DFT results

| compound | symmetry | method | atomic volume [Å³ per atom] |
|---|---|---|---|
| orthorhombic K2SrBeI4Br2 | Cmc21 | r2SCAN | 40.6 |
| HfZrAu4 | P4/mmm | r2SCAN | 18.6 |
| double perovskite barium lutetium tantalate | - | PBE0 | 14.7 |
| hexagonal Sc2TlC | P63/mmc | PBEsol | 18.1 |
| orthorhombic LiBiHgAl2Te3 | Pmm2 | r2SCANh | 31.7 |
| half-Heusler TiCoAs | - | r2SCAN | 14.4 |
| orthorhombic BaTa3O8 | Cmmm | r2SCAN | 13.2 |
| cubic K2Cu4Si3Te9 | Im-3 | r2SCAN+rVV10 | 31.6 |